Computed values

When orthorhombic N3Ta2Ti in Amm2 is calculated with r2SCAN, the calculated band gap is 0.0 eV. When orthorhombic Al3As2InP2 in Amm2 (ε_[100] = +1.2%, uniaxial) is calculated with r2SCAN, the lowest optical phonon frequency at Γ (imaginary shown as negative) is 59.68 1/cm, the lattice thermal conductivity (κ_xx + κ_yy + κ_zz)/3 at 300 K is 28.66 W m⁻¹ K⁻¹ and the average lattice thermal conductivity of the isotopically pure crystal at 300 K is 28.72 W m⁻¹ K⁻¹. When monoclinic Al8CaCdO14 in C2 (ε_[010] = +0.75%, uniaxial) is calculated with r2SCAN, the lowest optical phonon frequency at Γ (imaginary shown as negative) is 103.6 1/cm, the average ε_∞ is 2.777 and the static refractive index n(0) averaged over directions is 1.667. When tetragonal FeNbPt2 in P4/mmm is calculated with r2SCAN, the formation energy from the elements is -0.5 eV per atom. We ran PBEsol on monoclinic Al2Cu2Ru in Cm and found that its bulk modulus B is 165 GPa. When cubic AlCoIrNb in F-43m is calculated with PBEsol, the calculated band gap is 0.0 eV. When tetragonal Cd2GaNaSe4 in I-4 is calculated with PET-OMat-S (machine-learned potential), the formation energy from the elements is -0.7 eV per atom. When MgLa2GeO6 in R-3 (+3% uniaxial strain along [11-20]) is calculated with MS-PBEl, the volume per atom is 12 A^3/atom.